First-principles data

[binary-encounter-Bethe (BEB) theory on G0W0 levels//ωB97X-D3(BJ)] gaseous InClI, name: chloroiodoindium (remark: not checked against measurements): total electron impact ionisation cross-section at 70 eV = 13.3 Å², total electron impact ionisation cross-section at 100 eV = 12.5 Å², total electron impact ionisation cross-section at 200 eV = 9.56 Å², total electron impact ionisation cross-section at 500 eV = 5.55 Å², total electron impact ionisation cross-section at 1000 eV = 3.37 Å²
[binary-encounter-Bethe (BEB) theory on G0W0 levels//ωB97X-D3(BJ)] gaseous SiH(OSiH3), name: hydrido(siloxo)silicon (remark: not checked against measurements): total electron impact ionisation cross-section at 70 eV = 9.65 Å², total electron impact ionisation cross-section at 100 eV = 9.16 Å², total electron impact ionisation cross-section at 200 eV = 7.02 Å², total electron impact ionisation cross-section at 500 eV = 4.01 Å², total electron impact ionisation cross-section at 1000 eV = 2.40 Å²
[binary-encounter-Bethe (BEB) theory on G0W0 levels//ωB97X-D3(BJ)] gaseous Si(NMe2)3(OEt), name: tris(dimethylamino)(ethoxy)silane (remark: not checked against measurements): total electron impact ionisation cross-section at 70 eV = 36.8 Å², total electron impact ionisation cross-section at 100 eV = 35.9 Å², total electron impact ionisation cross-section at 200 eV = 28.4 Å², total electron impact ionisation cross-section at 500 eV = 16.7 Å², total electron impact ionisation cross-section at 1000 eV = 10.1 Å²
[binary-encounter-Bethe (BEB) theory on G0W0 levels//ωB97X-D3(BJ)] gaseous GeH3(NH2), name: aminogermane (remark: not checked against measurements): total electron impact ionisation cross-section at 70 eV = 7.53 Å², total electron impact ionisation cross-section at 100 eV = 7.15 Å², total electron impact ionisation cross-section at 200 eV = 5.47 Å², total electron impact ionisation cross-section at 500 eV = 3.12 Å², total electron impact ionisation cross-section at 1000 eV = 1.86 Å²
[binary-encounter-Bethe (BEB) theory on G0W0 levels//ωB97X-D3(BJ)] gaseous BBr3(thf), name: tribromo(tetrahydrofuran)boron (remark: not checked against measurements): total electron impact ionisation cross-section at 70 eV = 27.3 Å², total electron impact ionisation cross-section at 100 eV = 26.0 Å², total electron impact ionisation cross-section at 200 eV = 20.0 Å², total electron impact ionisation cross-section at 500 eV = 11.5 Å², total electron impact ionisation cross-section at 1000 eV = 6.89 Å²
[binary-encounter-Bethe (BEB) theory on G0W0 levels//ωB97X-D3(BJ)] gaseous IrBr4, name: iridium tetrabromide (remark: not checked against measurements; a ground state's spin is unsure): total electron impact ionisation cross-section at 70 eV = 23.2 Å², total electron impact ionisation cross-section at 100 eV = 21.9 Å², total electron impact ionisation cross-section at 200 eV = 16.6 Å², total electron impact ionisation cross-section at 500 eV = 9.42 Å², total electron impact ionisation cross-section at 1000 eV = 5.63 Å²
[binary-encounter-Bethe (BEB) theory on G0W0 levels//ωB97X-D3(BJ)] gaseous TeMe(SiH3), name: methyl(silyl)tellurium (remark: not checked against measurements): total electron impact ionisation cross-section at 70 eV = 13.6 Å², total electron impact ionisation cross-section at 100 eV = 12.5 Å², total electron impact ionisation cross-section at 200 eV = 9.15 Å², total electron impact ionisation cross-section at 500 eV = 5.04 Å², total electron impact ionisation cross-section at 1000 eV = 2.97 Å²
[binary-encounter-Bethe (BEB) theory on G0W0 levels//ωB97X-D3(BJ)] gaseous WCl4(OH), name: tetrachloro(hydroxo)tungsten (remark: not checked against measurements): total electron impact ionisation cross-section at 70 eV = 20.4 Å², total electron impact ionisation cross-section at 100 eV = 19.7 Å², total electron impact ionisation cross-section at 200 eV = 15.4 Å², total electron impact ionisation cross-section at 500 eV = 8.97 Å², total electron impact ionisation cross-section at 1000 eV = 5.41 Å²
[binary-encounter-Bethe (BEB) theory on G0W0 levels//ωB97X-D3(BJ)] gaseous InFCl, name: chlorofluoroindium (remark: not checked against measurements): total electron impact ionisation cross-section at 70 eV = 8.59 Å², total electron impact ionisation cross-section at 100 eV = 8.61 Å², total electron impact ionisation cross-section at 200 eV = 7.28 Å², total electron impact ionisation cross-section at 500 eV = 4.56 Å², total electron impact ionisation cross-section at 1000 eV = 2.85 Å²
[binary-encounter-Bethe (BEB) theory on G0W0 levels//ωB97X-D3(BJ)] gaseous Al(tBu)Cl2, name: (tert-butyl)dichloroaluminium (remark: not checked against measurements): total electron impact ionisation cross-section at 70 eV = 21.1 Å², total electron impact ionisation cross-section at 100 eV = 20.2 Å², total electron impact ionisation cross-section at 200 eV = 15.6 Å², total electron impact ionisation cross-section at 500 eV = 8.95 Å², total electron impact ionisation cross-section at 1000 eV = 5.37 Å²
[binary-encounter-Bethe (BEB) theory on G0W0 levels//ωB97X-D3(BJ)] gaseous Ge(O)Me, name: methyloxogermanium (remark: not checked against measurements): total electron impact ionisation cross-section at 70 eV = 8.41 Å², total electron impact ionisation cross-section at 100 eV = 8.15 Å², total electron impact ionisation cross-section at 200 eV = 6.44 Å², total electron impact ionisation cross-section at 500 eV = 3.76 Å², total electron impact ionisation cross-section at 1000 eV = 2.28 Å²
[binary-encounter-Bethe (BEB) theory on G0W0 levels//ωB97X-D3(BJ)] gaseous LiI, name: lithium iodide (remark: not checked against measurements): total electron impact ionisation cross-section at 70 eV = 8.79 Å², total electron impact ionisation cross-section at 100 eV = 7.75 Å², total electron impact ionisation cross-section at 200 eV = 5.38 Å², total electron impact ionisation cross-section at 500 eV = 2.87 Å², total electron impact ionisation cross-section at 1000 eV = 1.67 Å²
[binary-encounter-Bethe (BEB) theory on G0W0 levels//ωB97X-D3(BJ)] gaseous NbF2, name: niobium difluoride (remark: not checked against measurements): total electron impact ionisation cross-section at 70 eV = 7.44 Å², total electron impact ionisation cross-section at 100 eV = 7.53 Å², total electron impact ionisation cross-section at 200 eV = 6.44 Å², total electron impact ionisation cross-section at 500 eV = 4.05 Å², total electron impact ionisation cross-section at 1000 eV = 2.53 Å²
[binary-encounter-Bethe (BEB) theory on G0W0 levels//ωB97X-D3(BJ)] gaseous Te(SiH3)2, name: bis(silyl)tellurium (remark: not checked against measurements): total electron impact ionisation cross-section at 70 eV = 14.9 Å², total electron impact ionisation cross-section at 100 eV = 13.5 Å², total electron impact ionisation cross-section at 200 eV = 9.73 Å², total electron impact ionisation cross-section at 500 eV = 5.28 Å², total electron impact ionisation cross-section at 1000 eV = 3.10 Å²
[binary-encounter-Bethe (BEB) theory on G0W0 levels//ωB97X-D3(BJ)] gaseous WO2I, name: iododioxotungsten (remark: not checked against measurements): total electron impact ionisation cross-section at 70 eV = 12.5 Å², total electron impact ionisation cross-section at 100 eV = 12.1 Å², total electron impact ionisation cross-section at 200 eV = 9.71 Å², total electron impact ionisation cross-section at 500 eV = 5.77 Å², total electron impact ionisation cross-section at 1000 eV = 3.52 Å²
[binary-encounter-Bethe (BEB) theory on Hartree-Fock orbitals with an ωB97M-V threshold] gaseous Hf(GeH3)(NMe2)3, name: tris(dimethylamido)(germyl)hafnium (remark: not checked against measurements): total electron impact ionisation cross-section at 70 eV = 32.7 Å², total electron impact ionisation cross-section at 100 eV = 31.6 Å², total electron impact ionisation cross-section at 200 eV = 24.7 Å², total electron impact ionisation cross-section at 500 eV = 14.4 Å², total electron impact ionisation cross-section at 1000 eV = 8.69 Å²